{"compound": "rhombohedral LaAlO3", "space_group": "R-3c, no. 167", "system": "Al vacancy", "method": "HSE", "metastable acceptor ionization energy (0/−1) [eV]": 1.16, "metastable (0/−1) charge transition level below the CBM [eV]": 4.30, "metastable (−1/−2) charge transition level above the VBM [eV]": 1.27, "metastable (−1/−2) charge transition level below the CBM [eV]": 4.20, "metastable (−2/−3) charge transition level above the VBM [eV]": 0.87, "metastable (−2/−3) charge transition level below the CBM [eV]": 4.59}
{"compound": "monoclinic ZrO2", "space_group": "P21/c", "system": "Cl on O's site next to Sr on Zr's site", "method": "HSE", "metastable acceptor ionization energy (0/−1) [eV]": 0.83, "metastable (0/−1) charge transition level below the CBM [eV]": 4.46}